Simulation summary

| formula | space group | system | theory | result | experiment |
|---|---|---|---|---|---|
| tetragonal Zr₂TaMn₃ | P4/mmm | +1.6% uniaxial deformation along [001] | SevenNet-l3i5 (machine-learned potential) | volume 16.2 Å³/atom | - |
| moissanite-6H (SiC) | - | [1-100], [11-20] shear strain component = +0.75% | HLE17 | hole mass (harmonic mean over directions) 0.625 m_e; median energy of the optical transitions 8.157 eV | unstrained SiC (6H, P63mc): hole mass = 1 m_e (single overall value) |